DFT results

At the PBE0-D3(BJ) on r2SCAN+rVV10 geometries level, the reaction Si-O + HF → Si-F + H-O of one molecule with one Si-O bond in amorphous Na2Si2O5 (at one 1.57 Å bond picked for a low transition state, with the attacked Si bonded to 4 O, and the leaving O to 1 Si and 3 Na at angles of 94°, 99° and 127° to the bond) (remark: a learned potential made the glass; the attacked bond doesn't fully break; a higher saddle may lie on the way) shows a calculated zone-center band gap of the transition-state supercell of 5.99 eV.

At the r2SCAN+rVV10 on rescaled rev-vdW-DF2 geometries level, subsurface interstitial C under the Mo(100) surface (1.3 C atoms/nm², most stable site up to 2.15 Å deep) (remark: the same calculation in rev-vdW-DF2 missed its lab check on pure metals) shows a C incorporation energy referenced to gaseous CH4 minus 2 H2 (negative means exothermic) of 1.76 eV and an energy difference ΔE with respect to C at the surface adsorption site of 1.86 eV.

At the RPBE//r2SCAN+rVV10 level, initially bare ZrN(100), after adsorbing 19.1 S per nm² (0.84 nm² cell) (remark: a rebuilt layer, which a real surface needn't reach; the slab may be too thin) shows an E_vac − EF of 5.91 eV and a ΔΦ relative to the unmodified surface of 3.78 eV.

According to hybrid DFT (HSE06), a nearest-neighbor Be_Ga–V_Ga pair in wurtzite GaN (M_tot = 3 μ_B at q = -1, M_tot = 2 μ_B at q = -2, metastable state at q = -2) (remark: the spin is unsure; such energies were too low in their lab check) has a vertical emission energy for recombination of a conduction band electron with the defect in charge state -1 of 0.97 eV, a vertical defect-to-conduction-band transition energy, initial charge -2 of 1.98 eV, a vertical emission energy for radiative hole capture at charge state -2 of 1.24 eV and a vertical photoionization energy for hole emission from charge state -1 of 2.24 eV.

At the HSE06 ΔSCF on r2SCAN+rVV10 geometries level, a C atom (in a molecule with no bond to the surface; bonded to 2 O and C) of intact adsorbed EtCOOH on (101) surface of α-cristobalite SiO2 bearing 2.4 trimethylsiloxy and 2.4 OH groups per square nanometer (surface concentration Γ = 0.61 nm⁻²) (remark: its lab check passed, but had no case like this; one of several forms of this termination; at best metastable, as a reacted form is lower; less sure, as electrons probably drifted into a level that the hole pulls down) shows a C 1s binding energy (referenced to the vacuum level of the adsorbate-free surface, calibrated to one measured line) of 294.21 eV.

At the DFT (r2SCAN) level, a Ga atom (bonded to 4 O; 3.63 Å from the defect) at an O vacancy (charge 0; the missing O was bonded to 3 In and 1 Zn; nearest metals In at 1.9 Å, Zn at 1.9 Å, In at 2.1 Å, In at 3.2 Å and Zn at 3.5 Å) in amorphous InGaZnO_x (In/Ga/Zn molar ratio 3/2/1) (remark: not checked against measurements; a learned potential made the glass; it may ionize in a larger cell; with the core hole its sign may differ) shows an initial-state ΔBE(Ga 1s) vs. the Ga mean in the defect-free film of -0.20 eV and an initial-state Ga 1s core-level shift (CLS) from the same atom's binding energy in the pristine structure of 0.02 eV.

According to r2SCAN+rVV10//rev-vdW-DF2, bond scission in Al(CH3)3* to give Al(CH3)2* and CH3* on Al-terminated Al3Ti(110) with a pre-existing I adlayer of 6.4 atoms per nm² (A = 1.4 nm²) (remark: the same calculation in rev-vdW-DF2 missed its lab check on clean surfaces' barriers; the layer has a lower arrangement that the search missed; the layer rearranges into a higher form than its reference, and a lower one may exist) has an Ea from the adsorbed reactant of 1.10 eV and an ETS relative to the gas-phase reactant of 0.53 eV.

According to r2SCAN+rVV10, a parallel-plate capacitor of wurtzite-type Al0.75Y0.25N(0001) with both Ni(111) plates grounded (t = 8 cation layers, ordered zigzag chains of minority cations, fcc Ni strained to film, monodomain, abrupt interfaces, layers numbered along +P) (remark: not checked against measurements) has an out-of-plane polar cation–anion displacement δz in cation plane 7 of 0.59 angstrom and an out-of-plane polar cation–anion displacement δz in cation plane 8 of 0.61 angstrom.